{"compound": "solid Ga2(tBu)4(C2H4N)2 (C2H4N has SMILES [CH-]=NC)", "system": "molecular crystal, space group P21/c, 2 formula units per primitive cell", "method": "rev-vdW-DF2", "mean Ga-C bond length [Å]": 2.031, "mean Ga-N bond length [Å]": 2.053, "shortest intermolecular H-H contact [Å]": 2.21, "shortest intermolecular C-H contact [Å]": 3.02, "shortest intermolecular C-C contact [Å]": 3.66}